{"compound": "Pb2ZrTiO6 (PZT 50/50)", "space_group": "I4mm", "system": "(001) face", "method": "r²SCAN", "remark": "may be polar", "surface energy γ [J/m^2]": 1.5}
{"compound": "NOF3 (nitrogen oxide trifluoride)", "space_group": "R3m", "system": "(31-42) face", "method": "r2SCAN+rVV10", "surface energy γ [J/m^2]": 0.1}
{"compound": "(301) B2 Be1 Re2 surface", "space_group": "P4/mbm", "method": "r²SCAN", "surface energy γ [J/m^2]": 2.9}
{"compound": "(0001) Ge4 P1 Sb1 Te4 surface", "space_group": "R3m", "method": "r²SCAN", "remark": "may be polar", "surface energy γ [J/m^2]": 0.1}
{"compound": "(100) Cu1 In2 Li1 Te4 surface", "space_group": "I-4", "method": "r²SCAN", "surface energy γ [J/m^2]": 0.6}
{"compound": "SOF2 (thionyl fluoride)", "space_group": "Pca21", "system": "(211) face", "method": "r2SCAN+rVV10", "surface energy γ [J/m^2]": 0.2}
{"compound": "(101) S5 Sn4 surface", "space_group": "I4/m", "method": "r²SCAN", "surface energy γ [J/m^2]": 0.1}
{"compound": "BaI2", "space_group": "Pa-3", "system": "(110) surface", "method": "r²SCAN", "remark": "perhaps lowered by a distortion", "surface energy γ [J/m^2]": 0.2}
{"compound": "NbW3", "space_group": "Pm-3n", "system": "(100) surface", "method": "r²SCAN", "surface energy γ [J/m^2]": 3.1}
{"compound": "(11-24) B1 Be1 Sc1 surface", "space_group": "P63/mmc", "method": "r²SCAN", "remark": "perhaps lowered by a distortion", "surface energy γ [J/m^2]": 2.0}
{"compound": "(041) B4 W1 Y1 surface", "space_group": "Pbam", "method": "r2SCAN+rVV10", "surface energy γ [J/m^2]": 2.8}
{"compound": "P4S6 (tetraphosphorus hexasulfide)", "space_group": "P21/c", "system": "(10-2) face", "method": "r2SCAN+rVV10", "surface energy γ [J/m^2]": 0.2}
{"compound": "RaHg", "space_group": "Cmcm", "system": "(111) surface", "method": "r²SCAN", "surface energy γ [J/m^2]": 0.4}
{"compound": "(201) Li5 Sb4 Si1 surface", "space_group": "P4/m", "method": "r²SCAN", "remark": "perhaps lowered by a distortion", "surface energy γ [J/m^2]": 0.4}
{"compound": "LuNiC2", "space_group": "Amm2", "system": "(100) surface, no spin", "method": "r²SCAN", "surface energy γ [J/m^2]": 2.0}
{"compound": "(310) C1 N1 Zr4 surface", "space_group": "I41md", "method": "r²SCAN", "surface energy γ [J/m^2]": 2.0}